First-principles data

Crystal & Case & Theory & Remark & Quadrupole coupling C_Q of ¹⁷O [MHz] \\
\hline
a-InGaZnO$_4$ cooled at a rate of 3 × 10¹² K/s & O atom (bonded to 1 In, 1 Ga and 1 Zn at 1.79 to 2.15 Å), quenched sample no. 5, free of defects & r²SCAN with semicore states & such values missed their lab check; a learned potential made the glass & 5.48 \\